{"compound": "polar orthorhombic (Pca21) HfO2 with Sc on 3.12% of the cation sites and P on 3.12% of the cation sites", "system": "stress-free, one quasi-random Hf30ScPO64 cell", "method": "r2SCAN", "mean static permittivity (at fixed strain)": 22.1, "static permittivity along the long axis a (at fixed strain)": 19.2, "static permittivity along b (at fixed strain)": 23.3, "static permittivity along the polar axis c (at fixed strain)": 23.9}
{"compound": "Ti-site co-substituted BaTiO3 perovskite (1 Ga + 1 Ta, 8-f.u. cell)", "system": "most stable arrangement identified, unstressed, Cm (No. 8), pseudo-cubic frame a ≤ b ≤ c, mechanically clamped monodomain at 0 K", "method": "r2SCAN+rVV10 with PBEsol's Born charges and ε∞", "remark": "this method missed its lab check; the cell is polar, so this may be a frozen ferroelectric's response", "mean static permittivity": 55.4, "static permittivity along a": 65.6, "static permittivity along b": 65.6, "static permittivity along c": 35.0}
{"compound": "polar orthorhombic (Pca21) HfO2 with Ba on 6.25% of the cation sites and compensating vacancies on 3.12% of the O sites", "system": "(001) film at -2% biaxial strain, one quasi-random Hf30Ba2O62 cell", "method": "LDA", "remark": "not checked against measurements", "mean static permittivity (at fixed strain)": 20.4, "static permittivity normal to the film (at fixed strain)": 22.5, "mean optical permittivity": 5.15, "static permittivity along the long axis a (at fixed strain)": 18.4, "static permittivity along b (at fixed strain)": 20.3, "static permittivity along the polar axis c (at fixed strain)": 22.5}
{"compound": "Se-for-anion substituted Pca21 HfO2, 3.12% of the anion sites", "system": "variable-cell relaxation to zero stress, Hf32O62Se2 supercell", "method": "r2SCAN", "mean static permittivity (at fixed strain)": 24.0, "static permittivity along the long axis a (at fixed strain)": 21.0, "static permittivity along b (at fixed strain)": 24.7, "static permittivity along the polar axis c (at fixed strain)": 26.3}
{"compound": "monoclinic (P21/c) ZrO2 with Al on 12.5% of the cation sites and compensating vacancies on 3.12% of the O sites", "system": "clamped to the polar phase's (001) plane at -2% biaxial strain, in its own lowest orientation, one quasi-random Zr28Al4O62 cell", "method": "r2SCAN+rVV10", "remark": "not checked against measurements", "mean static permittivity (at fixed strain)": 21.9, "static permittivity normal to the film (at fixed strain, with its long axis along the film's normal and its twofold axis in the film's plane)": 16.6, "mean optical permittivity": 4.73, "lowest principal static permittivity (at fixed strain)": 16.2, "middle principal static permittivity (at fixed strain)": 19.5, "highest principal static permittivity (at fixed strain)": 30.2}
{"compound": "Sr-site co-substituted SrZrO3 perovskite (1 La + 1 Na, 8-f.u. cell)", "system": "minimum-energy configuration among those sampled, fully optimized, Pm symmetry, a ≤ b ≤ c in pseudocubic notation, monodomain, clamped-cell response at 0 K", "method": "PBEsol", "remark": "the same calculation in r2SCAN+rVV10 missed its lab check; the cell is polar, so this may be a frozen ferroelectric's response", "mean static permittivity": 36.9, "static permittivity along a": 36.8, "static permittivity along b": 37.2, "static permittivity along c": 36.8}
{"compound": "rutile TiO2 with 3 Ta for Ti and 1 Li for Ti in 16 formula units", "system": "lowest arrangement found, stress-free, space group Cm, the ideal rutile cell's axes a ≤ b, single domain at 0 K and fixed strain", "method": "LDA", "remark": "the same calculation in r2SCAN+rVV10 missed its lab check; the rutile cell can't hold a distortion that may lower it; functionals disagree on how polar it is; the cell is polar, so this may be a frozen ferroelectric's response; undoped rutile TiO2 comes out much too soft", "mean static permittivity": 299, "static permittivity along a": 152, "static permittivity along b": 152, "static permittivity along c": 590}
{"compound": "m-phase ZrO2 (P21/c) containing calcium at 3.12% and tungsten at 3.12% of all cations", "system": "zero pressure, one Zr30CaWO64 SQS", "method": "HSE06", "mean static permittivity (at fixed strain)": 19.9, "lowest principal static permittivity (at fixed strain)": 16.5, "middle principal static permittivity (at fixed strain)": 20.7, "highest principal static permittivity (at fixed strain)": 22.5}
{"compound": "Ba/W co-substituted Pca2₁ HfO2 (Ba on 6.25% of cation sites, W on 6.25% of cation sites)", "system": "zero pressure, one Hf28Ba2W2O64 SQS", "method": "PBEsol", "mean static permittivity (at fixed strain)": 27.2, "static permittivity along the long axis a (at fixed strain)": 23.3, "static permittivity along b (at fixed strain)": 31.4, "static permittivity along the polar axis c (at fixed strain)": 27.0}
{"compound": "CaTiO3 (perovskite, 8 f.u. cell, 1 In in place of Ti, 1 F in place of O)", "system": "most stable configuration found, fully relaxed, P1 symmetry, pseudocubic a ≤ b ≤ c, clamped single-domain values at 0 K", "method": "r2SCAN+rVV10 with PBEsol's Born charges and ε∞", "remark": "this method missed its lab check; functionals disagree on how polar it is; the cell is polar, so this may be a frozen ferroelectric's response; r2SCAN+rVV10 overestimates undoped CaTiO3's permittivity", "mean static permittivity": 115, "static permittivity along a": 119, "static permittivity along b": 142, "static permittivity along c": 84.7}
{"compound": "tetragonal (P42/nmc) Hf0.75Zr0.25O2 with Ge on 3.12% of the cation sites", "system": "stress-free, one quasi-random Hf23Zr8GeO64 cell", "method": "r2SCAN+rVV10", "remark": "this method missed its lab check; functionals disagree widely", "mean static permittivity (at fixed strain)": 60.4, "lowest principal static permittivity (at fixed strain)": 18.0, "middle principal static permittivity (at fixed strain)": 79.0, "highest principal static permittivity (at fixed strain)": 84.1}
{"compound": "HfO2 with the monoclinic P21/c structure, K acceptors on 6.25% of the cation sublattice, O-site vacancies (4.69%) providing charge compensation", "system": "zero pressure, one Hf30K2O61 SQS", "method": "LDA", "mean static permittivity (at fixed strain)": 16.9, "lowest principal static permittivity (at fixed strain)": 14.3, "middle principal static permittivity (at fixed strain)": 18.0, "highest principal static permittivity (at fixed strain)": 18.3}